Calculated properties

NH2NH adsorbed on Ru(0001) precovered with 2.5 acac per nm², 1.59 nm² cell, acac: acetylacetonate / rev-vdW-DF2 / net QTAIM charge on the adsorbate: -0.20 e / work function shift upon adsorption: -0.43 eV / highest-frequency harmonic mode of the adsorbate: 3290 cm^-1